Computed values

Task: estimate the r2SCAN result for Ni2Se3 [R-3] (remark: doubtful: it includes the strain energy of another functional's geometry).
Answer: formation energy -0.30 eV/atom

Q: What does PBEsol give for W₂Co₈NiGa [P3m1, no. 156]?
A: The volume is 11.3 Å³/atom.